Simulation summary

Formula & Space group & Case & Theory & Remark & Result \\
\hline
ZrPbN$_{2}$ & P4/nmm, #129 & - & DFT-r2SCAN & - & m$_{h}$* (harmonic average over directions) 0.288 mₑ \\
ordered Sn$_{0.5}$Ge$_{0.5}$Se$_{0.25}$Te$_{0.75}$ & Cm, #8 & - & DFT-PBE & doubtful: the gap is so narrow that the bands may be inverted & m$_{h}$* (harmonic average over directions) 0.302 mₑ \\
FeK$_{3}$F$_{6}$ & Fm$\bar{3}$m, #225 & - & mBJ & doubtful & m$_{h}$* (harmonic average over directions) 3.810 mₑ \\
Y2Si2O7 & P21/m & +2% uniaxial strain along [100], other dimensions held & DFT-PBE & - & m$_{h}$* (harmonic average over directions) 4.873 mₑ \\
Pb2TiSnO6 & P4/mmm & - & SCAN & - & m$_{h}$* (harmonic average over directions) 0.501 mₑ \\
ordered Ga$_{0.25}$Al$_{0.75}$N & P3m1, #156 & +3% biaxial strain in the (0001) plane & PW91 & - & m$_{h}$* (harmonic average over directions) 0.599 mₑ; strain-induced change in total energy 24.47 meV/atom; average in-plane stress (tensile positive) 11.28 GPa \\
ZnCd$_{2}$Te$_{3}$ & Imm2, #44 & -2% biaxial strain in the (010) plane & DFT-PBEsol & - & m$_{h}$* (harmonic average over directions) 0.163 mₑ; strain-induced change in total energy 6.307 meV/atom; average in-plane stress (tensile positive) -1.487 GPa \\
ordered CaTi$_{0.5}$Zr$_{0.5}$O$_{3}$ & P4/mmm, #123 & - & r²SCAN+rVV10 & doubtful & m$_{h}$* (harmonic average over directions) 1.327 mₑ \\